DFT results

C4H10N10O8P2Zn3 (C2/c) was studied in r2SCAN+rVV10 shifted to the HSE06 gap, where its refractive index at 589 nm (at 49° from a) equals 1.66, its refractive index at 589 nm (along b) equals 1.71 and its refractive index at 589 nm (at 25° from c) equals 1.77.
CuLaSb (P$\bar{6}$m2, No. 187) was studied in DFT-r2SCAN, where its states at the Fermi level per eV per atom of its element (La 5d) equals 1.59, its states at the Fermi level per eV per atom of its element (La 4f) equals 0.075, its states at the Fermi level per eV per atom of its element (Cu 3d) equals 0.11, its states at the Fermi level per eV per atom of its element (Sb 5s) equals 0.007 and its states at the Fermi level per eV per atom of its element (Sb 5p) equals 0.092.
Within DFT-r2SCAN, TiNbVZn (P4mm) is found to have an interband ε2 (3 eV) of 23 and an interband ε2 (5 eV) of 8.4.
Hf$_{2}$YbH$_{7}$ (I4mm, No. 107) was studied in DFT-r2SCAN, where its mean interband ε2 from 800 to 2500 nm equals 28.
Within DFT-r2SCAN, Li3CrPu3S8 (R-3m) is found to have an energy of formation of -1.69 eV per atom.
Ga$_{2}$In$_{2}$Mg$_{3}$ (P$\bar{1}$, No. 2) was studied in DFT-r2SCAN, where its width of hyperbolic range equals 0.00 eV and its mean interband ε2 from 800 to 2500 nm equals 72.
VS$_{2}$O$_{8}$ (P1, No. 1) was studied in DFT-HSE06, where its computed band gap equals 2.40 eV.
ULiCsCl$_{5}$ (C2/c, No. 15) was studied in r2SCAN+U shifted to the HSE06 gap, where its refractive index at long wavelengths equals 1.65, its electronic permittivity equals 2.73, its refractive index at 589 nm equals 1.69, its birefringence at long wavelengths equals 0.012, its birefringence at 589 nm equals 0.019 and its Abbe number equals 17.
Within DFT-r2SCAN, Ca$_{4}$AcO$_{10}$B$_{3}$ (Cm, No. 8) is found to have a computed least direct gap of 4.74 eV and a computed band gap with spin-orbit coupling of 4.74 eV.
Within DFT-r2SCAN, CdIrNaH$_{6}$ (F$\bar{4}$3m, No. 216) is found to have an energy of formation of -0.27 eV per atom.
Within r2SCAN+U+rVV10, InMnTbBr$_{6}$ (P$\bar{3}$1c, No. 163) is found to have a mean Bader basin volume (Tb) of 16.5 Å³, a mean Bader basin volume (Mn) of 12.4 Å³, a mean Bader basin volume (In) of 31.2 Å³ and a mean Bader basin volume (Br) of 39.4 Å³.
VCrI$_{4}$ (P$\bar{1}$, No. 2) was studied in r2SCAN+U+rVV10, where its largest spin moment within a sphere equals 3.74 μB.